Relaxed structures from a DFT study of the reaction O-SiH3* + OH → O-SiH2* + H2O (hydrogen abstraction by a radical; following O-H* + SiH3(NiPr2) → O-SiH3* + HNiPr2; the grafted Si is bonded to one O of the surface) on α-cristobalite SiO2(101) with 4.9 single silanols per nm²

They can include metastable forms, forms that only their symmetry keeps from distorting, and reference structures, such as a clean host or a free molecule. Many lattices were held, and may come from another functional. Learned potentials proposed many of the starting structures, and made any amorphous part.

A slab (19 H, 65 O and 33 Si atoms, net moment 1 μB), relaxed in r2SCAN+rVV10 with the first 40 atoms held:
117
Lattice="12.8567 0 0 -2.0524 12.6918 0 0 0 25" pbc="T T F"
H 7.08 2.814 6
H 3.353 5.987 6
H -0.375 9.16 6
H 8.755 12.333 6
H 1.73 0.184 6.474
H 10.859 3.357 6.474
H 7.132 6.53 6.474
H 3.405 9.703 6.474
O 5.86 1.102 7.332
O 2.133 4.275 7.332
O 11.262 7.448 7.332
O 7.535 10.621 7.332
Si 6.589 2.542 7.355
Si 2.862 5.715 7.355
Si -0.866 8.888 7.355
Si 8.264 12.061 7.355
Si 2.254 0.294 7.843
O 9.266 0.518 7.774
Si 11.383 3.467 7.843
O 5.539 3.691 7.774
Si 7.656 6.64 7.843
O 1.812 6.864 7.774
Si 3.929 9.813 7.843
O 10.942 10.037 7.774
O 0 2.816 7.898
O 9.129 5.989 7.898
O 5.402 9.162 7.898
O 1.675 12.335 7.898
Si 5.232 0.017 8.345
O 2.383 1.84 8.29
Si 1.505 3.19 8.345
O 11.512 5.013 8.29
Si 10.634 6.363 8.345
O 7.785 8.186 8.29
Si 6.907 9.536 8.345
O 4.058 11.358 8.29
O 7.806 2.577 8.414
O 4.078 5.75 8.414
O 0.351 8.923 8.414
O 9.48 12.096 8.414
Si 9.101 1.719 8.85
Si 5.382 4.896 8.847
O 10.409 2.669 8.867
O 6.682 5.852 8.865
Si 1.65 8.064 8.857
O 2.953 9.02 8.867
Si 10.776 11.24 8.855
O -0.77 12.187 8.867
O 5.251 0.624 9.844
O 1.557 3.791 9.844
O 10.675 7.007 9.822
O 6.94 10.182 9.82
O 8.848 1.149 10.336
O 5.21 4.327 10.348
O 1.456 7.489 10.357
O 10.54 10.695 10.359
O 0.1 2.089 11.224
O 9.26 5.288 11.207
O 5.463 8.506 11.195
Si 4.616 0.378 11.306
Si 0.883 3.502 11.28
Si 10.02 6.718 11.262
Si 6.264 9.915 11.253
O 1.756 11.663 11.29
O -0.136 4.714 11.601
O 8.979 7.901 11.611
O 5.248 11.116 11.603
O 3.617 1.601 11.654
Si 9.385 1.318 11.853
Si 5.712 4.555 11.869
Si 1.927 7.662 11.898
Si 11.026 10.853 11.895
O 10.848 0.659 11.966
O -0.355 10.216 12.045
O 7.174 3.93 12.123
O 3.415 7.08 12.122
O 9.539 2.875 12.262
O 5.819 6.119 12.255
O 2.007 9.223 12.318
O 5.775 0.385 12.435
Si 12.354 1.091 12.365
O 2.023 3.503 12.439
Si 8.732 4.268 12.36
O 11.185 6.726 12.385
Si 4.958 7.482 12.352
O 7.422 9.897 12.382
Si 1.174 10.602 12.368
O -1.712 12.395 12.374
Si -0.369 5.833 12.749
O 8.358 0.551 12.836
Si 3.412 2.755 12.77
O 4.652 3.786 12.815
O 0.904 6.831 12.839
Si 8.735 9.028 12.75
O 10.006 10.025 12.843
Si 5.056 12.218 12.78
O 12.424 1.879 13.772
O 8.962 4.973 13.814
O 5.17 8.198 13.804
O 1.327 11.285 13.824
H -0.466 4.156 14.221
H 9.868 4.925 14.157
O -0.722 5.088 14.153
H 6.074 8.169 14.152
O 8.376 8.303 14.164
H 4.93 10.528 14.236
O 4.849 11.49 14.212
O 3.277 2.11 14.27
H 8.704 7.403 14.291
H 0.065 1.466 14.529
H 4.113 1.9 14.699
H 1.956 1.303 15.226
Si 1.664 11.17 15.418
O 1.141 0.977 15.655
H 2.51 9.984 15.707
H 1.269 0.029 15.779
H 2.316 12.434 15.854

A slab (17 H, 64 O and 33 Si atoms, net moment 1 μB), relaxed in r2SCAN+rVV10 with the first 40 atoms held:
114
Lattice="12.8567 0 0 -2.0524 12.6918 0 0 0 25" pbc="T T F"
H 7.08 2.814 6
H 3.353 5.987 6
H -0.375 9.16 6
H 8.755 12.333 6
H 1.73 0.184 6.474
H 10.859 3.357 6.474
H 7.132 6.53 6.474
H 3.405 9.703 6.474
O 5.86 1.102 7.332
O 2.133 4.275 7.332
O 11.262 7.448 7.332
O 7.535 10.621 7.332
Si 6.589 2.542 7.355
Si 2.862 5.715 7.355
Si -0.866 8.888 7.355
Si 8.264 12.061 7.355
Si 2.254 0.295 7.843
O 9.267 0.518 7.774
Si 11.383 3.467 7.843
O 5.539 3.691 7.774
Si 7.656 6.64 7.843
O 1.812 6.864 7.774
Si 3.929 9.813 7.843
O 10.941 10.037 7.774
O 0 2.816 7.898
O 9.129 5.989 7.898
O 5.402 9.162 7.898
O 1.675 12.335 7.898
Si 5.232 0.017 8.345
O 2.383 1.84 8.29
Si 1.505 3.19 8.345
O 11.512 5.013 8.29
Si 10.634 6.363 8.345
O 7.785 8.186 8.29
Si 6.907 9.536 8.345
O 4.058 11.358 8.29
O 7.806 2.577 8.414
O 4.078 5.75 8.414
O 0.351 8.923 8.414
O 9.481 12.096 8.414
Si 1.647 8.062 8.847
Si 9.104 1.718 8.86
O 10.409 2.673 8.866
Si 5.379 4.893 8.852
O 6.681 5.85 8.865
O 2.951 9.019 8.868
Si 10.787 11.238 8.859
O -0.774 12.202 8.864
O 5.219 0.698 9.801
O 1.526 3.834 9.823
O 10.657 7.011 9.82
O 6.9 10.17 9.833
O 1.419 7.452 10.323
O 8.908 1.158 10.368
O 5.195 4.319 10.351
O 10.666 10.667 10.37
Si 4.558 0.484 11.248
O 0.039 2.192 11.232
O 9.185 5.365 11.236
Si 0.83 3.606 11.254
Si 9.974 6.782 11.259
O 5.45 8.564 11.327
Si 6.256 9.967 11.299
O 1.757 11.738 11.271
O 3.528 1.676 11.598
O -0.187 4.82 11.568
O 8.966 8.001 11.58
O 5.251 11.194 11.627
Si 1.919 7.666 11.846
Si 9.378 1.377 11.907
Si 5.662 4.559 11.884
Si -1.748 10.902 11.918
O 3.384 7.029 12.05
O 10.848 0.765 12.157
O 7.127 3.942 12.154
O 5.785 6.126 12.245
O 2.066 9.241 12.164
O 5.76 0.563 12.324
O 9.498 2.946 12.274
O -0.267 10.343 12.261
O -1.675 12.476 12.269
Si 12.394 1.155 12.381
O 1.973 3.635 12.401
Si 8.673 4.33 12.383
O 11.131 6.803 12.391
Si 4.898 7.469 12.394
O 7.443 9.989 12.399
Si 1.313 10.645 12.388
Si 3.316 2.806 12.748
Si -0.409 5.927 12.733
Si 8.763 9.112 12.748
Si 4.98 12.339 12.739
O 4.595 3.789 12.828
O 0.867 6.92 12.825
O 10.039 10.106 12.832
O 8.33 0.599 12.875
O -0.231 1.855 13.837
O 8.904 5.031 13.838
O 1.796 11.229 13.824
O 4.935 8.062 13.9
O -0.758 5.187 14.142
O 4.516 11.638 14.13
H 0.668 1.79 14.19
O 2.975 2.123 14.186
H 9.813 5.002 14.171
H 8.679 7.439 14.239
O 8.475 8.379 14.168
H -0.393 4.305 14.284
H 5.775 8.367 14.264
H 3.634 1.568 14.616
Si 3.045 11.5 14.849
H 6.557 10.057 15.287
H 4.783 0.107 15.499
H 3.135 10.408 15.829

A slab (17 H, 64 O and 33 Si atoms, net moment 1 μB), relaxed in r2SCAN+rVV10 with the first 40 atoms held:
114
Lattice="12.8567 0 0 -2.0524 12.6918 0 0 0 25" pbc="T T F"
H 7.08 2.814 6
H 3.353 5.987 6
H -0.375 9.16 6
H 8.755 12.333 6
H 1.73 0.184 6.474
H 10.859 3.357 6.474
H 7.132 6.53 6.474
H 3.405 9.703 6.474
O 5.86 1.102 7.332
O 2.133 4.275 7.332
O 11.262 7.448 7.332
O 7.535 10.621 7.332
Si 6.589 2.542 7.355
Si 2.862 5.715 7.355
Si -0.866 8.888 7.355
Si 8.264 12.061 7.355
Si 2.254 0.294 7.843
O 9.266 0.518 7.774
Si 11.383 3.467 7.843
O 5.539 3.691 7.774
Si 7.656 6.64 7.843
O 1.812 6.864 7.774
Si 3.929 9.813 7.843
O 10.942 10.037 7.774
O 0 2.816 7.898
O 9.129 5.989 7.898
O 5.402 9.162 7.898
O 1.675 12.335 7.898
Si 5.232 0.017 8.345
O 2.383 1.84 8.29
Si 1.505 3.19 8.345
O 11.512 5.013 8.29
Si 10.634 6.363 8.345
O 7.785 8.186 8.29
Si 6.907 9.536 8.345
O 4.058 11.358 8.29
O 7.806 2.577 8.414
O 4.078 5.75 8.414
O 0.351 8.923 8.414
O 9.48 12.096 8.414
Si 10.775 11.238 8.85
Si 9.108 1.72 8.854
O 10.409 2.676 8.865
Si 5.38 4.894 8.853
O 6.682 5.849 8.865
Si 1.65 8.065 8.854
O 2.953 9.021 8.867
O -0.773 12.188 8.868
O 5.248 0.628 9.842
O 1.534 3.823 9.828
O 10.669 7.012 9.819
O 6.93 10.182 9.821
O 10.528 10.663 10.338
O 8.925 1.151 10.354
O 5.195 4.33 10.356
O 1.456 7.489 10.352
O 0.108 2.125 11.238
O 9.221 5.324 11.208
O 5.462 8.518 11.219
Si 4.606 0.4 11.305
Si 0.868 3.556 11.268
Si 9.994 6.747 11.254
Si 6.257 9.931 11.261
O 1.735 11.69 11.299
O 3.608 1.626 11.642
O -0.165 4.752 11.604
O 8.962 7.94 11.591
O 5.246 11.139 11.606
Si 9.406 1.36 11.888
Si 5.681 4.551 11.887
Si 1.927 7.681 11.891
Si 11.036 10.833 11.864
O -0.351 10.183 12.008
O 10.877 0.742 12.128
O 7.151 3.936 12.132
O 3.407 7.086 12.127
O 9.53 2.925 12.27
O 5.796 6.116 12.268
O 2.026 9.244 12.295
O -1.67 12.389 12.277
O 5.765 0.401 12.432
Si 12.428 1.092 12.377
O 2.024 3.588 12.401
Si 8.701 4.305 12.365
O 11.153 6.762 12.383
Si 4.948 7.487 12.367
O 7.42 9.931 12.385
Si 1.164 10.607 12.356
Si -0.392 5.885 12.743
Si 8.729 9.056 12.745
O 8.35 0.589 12.832
Si 3.368 2.768 12.768
O 4.63 3.774 12.84
O 0.885 6.874 12.832
O 10.008 10.046 12.835
Si 5.055 12.247 12.78
O -0.199 1.782 13.838
O 8.93 5.021 13.814
O 5.15 8.197 13.822
O 1.282 11.266 13.828
H 0.699 1.722 14.192
O 3.028 2.104 14.216
H 9.834 4.973 14.159
O -0.754 5.171 14.162
H 6.054 8.187 14.17
O 8.377 8.321 14.154
H 4.868 10.569 14.246
O 4.88 11.533 14.221
H -0.383 4.295 14.324
H 8.699 7.418 14.274
H 3.66 1.486 14.596
Si 1.542 10.865 15.403
H 2.657 9.887 15.509
H 1.871 12.13 16.116
